DFT results

PET-OMat-S (machine-learned potential) predicts that a neutral Al-on-Ag antisite in TiCoAgAl [P4mm] (32-atom cell, from the pure elements) has a defect formation enthalpy ΔHf of -0.3 eV.

DFT (LDA) predicts that a neutral Mo vacancy defect (next to 3 Se and 3 Te) in Mo2SSe2Te [P-6m2, hexagonal] (36-atom cell, from the pure elements) (remark: doubtful: it includes the strain energy of another functional's geometry) has a defect formation enthalpy ΔHf of 4.1 eV.

vdW-DF3-opt2 predicts that a neutral Au-on-Pt antisite defect in PtAu [P6_3/mmc, hexagonal] (48-atom cell, Pt-rich) (remark: doubtful: it includes the strain energy of another functional's geometry) has a defect formation enthalpy ΔHf of -0.1 eV.

DFT-PBEsol gives a neutral Co-on-Ir antisite defect (next to 2 Co and 10 Ir) in Ir3Co [Pmmm, orthorhombic] (32-atom cell, Ir-rich) a defect formation enthalpy ΔHf of 0.1 eV.

DFT-PBEsol gives a neutral Hf vacancy defect in HfWSi [Pnma, orthorhombic] (24-atom cell, from the pure elements) a defect formation enthalpy ΔHf of 4.1 eV.

DFT-PBEsol predicts that a neutral In vacancy defect (next to 5 Pd and 3 Pt) in PtPd3In4 [R-3m, rhombohedral] (32-atom cell, from the pure elements) (remark: doubtful) has a defect formation enthalpy ΔHf of 1.4 eV.

DFT-r2SCAN gives a neutral Te vacancy defect in CdHg2SeTe2 [I-4m2, tetragonal] (30-atom cell, from the pure elements) a defect formation enthalpy ΔHf of 1.7 eV.

MS-B86bl gives a neutral O interstitial in Y3Pt8Cu [P1] (36-atom cell, from the pure elements) (remark: doubtful: it includes the strain energy of another functional's geometry) a defect formation enthalpy ΔHf of -1.1 eV.

r2SCAN+SOC gives a neutral Ga vacancy defect in RaGaAs [P3m1, trigonal] (27-atom cell, from the pure elements) (remark: doubtful: it includes the strain energy of another functional's geometry) a defect formation enthalpy ΔHf of 0.0 eV.

PET-OMat-S (machine-learned potential) gives a neutral Mg-on-S antisite defect (next to 3 Mg and 3 Pb) in MgPb3S4 [R-3m, rhombohedral] (32-atom cell, from the pure elements) a defect formation enthalpy ΔHf of 2.9 eV.

r2SCAN+rVV10 predicts that a neutral Ir vacancy (site 2 of 3) in Fe13Ir3 [P4/mmm] (32-atom cell, Ir-rich) (remark: doubtful: it includes the strain energy of another functional's geometry) has a defect formation enthalpy ΔHf of 3.0 eV.

SOGGA gives a neutral S vacancy defect (site 5 of 8) in MgCd4Zn3S8 [Pm, monoclinic] (32-atom cell, from the pure elements) (remark: doubtful: it includes the strain energy of another functional's geometry) a defect formation enthalpy ΔHf of 2.7 eV.

r2SCAN+D3(BJ)-ATM predicts that a neutral O vacancy defect in Ti3IrO [I4/mcm, tetragonal] (30-atom cell, from the pure elements) has a defect formation enthalpy ΔHf of 6.1 eV.

DFT-PBEsol predicts that the neutral Cu interstitial in In5AlAs4Sb2 [P1, triclinic] (24-atom cell, from the pure elements) (remark: doubtful) has a defect formation enthalpy ΔHf of 1.2 eV.

DFT-HSE06 predicts that a neutral Al-on-Au antisite defect in Zr2AuAl3 [R-3m, rhombohedral] (48-atom cell, from the pure elements) (remark: doubtful: it includes the strain energy of another functional's geometry) has a defect formation enthalpy ΔHf of 0.3 eV.

DFT-HSE06 gives a neutral Ba vacancy defect (14-fold site) in Ba5Bi2O2 [P4/mmm, tetragonal] (36-atom cell, from the pure elements) (remark: doubtful: it includes the strain energy of another functional's geometry) a defect formation enthalpy ΔHf of 4.7 eV.

r2SCAN+D3(BJ) predicts that the neutral Li interstitial in LaHCl2 [P6_3/mmc, hexagonal] (32-atom cell, from the pure elements) has a defect formation enthalpy ΔHf of 0.4 eV.

r2SCAN+rVV10 predicts that a neutral O vacancy defect (next to 1 Fe and 1 Ti) in Sr3TiFe2O9 [P-3m1, trigonal] (45-atom cell, from the pure elements) (remark: doubtful: it includes the strain energy of another functional's geometry) has a defect formation enthalpy ΔHf of 1.9 eV.

DFT-r2SCAN gives a neutral Se-on-Sc antisite defect (site 1 of 2) in Sc6Sb3AsSe2 [C2/m, monoclinic] (36-atom cell, from the pure elements) a defect formation enthalpy ΔHf of 3.6 eV.

DFT-r2SCAN gives a neutral Al vacancy defect (site 2 of 4) in InAl4P4As [Imm2, orthorhombic] (30-atom cell, from the pure elements) a defect formation enthalpy ΔHf of 4.9 eV.

DFT-PBEsol gives a neutral N vacancy defect (site 1 of 3) in GaAl5N3As3 [P1, triclinic] (24-atom cell, from the pure elements) a defect formation enthalpy ΔHf of 2.7 eV.

DFT-PBEsol predicts that a neutral In vacancy defect in Sc3InO [Pm-3m, cubic] (35-atom cell, from the pure elements) has a defect formation enthalpy ΔHf of 3.6 eV.

DFT-PBEsol predicts that a neutral La-on-Cu antisite defect in LaY2Cu2Al7 [C2/m, monoclinic] (36-atom cell, from the pure elements) has a defect formation enthalpy ΔHf of 3.1 eV.

DFT-r2SCAN gives a neutral Zr vacancy in Zr3Ti3GeSi2 [P31m] (27-atom cell, from the pure elements) a defect formation enthalpy ΔHf of 4.6 eV.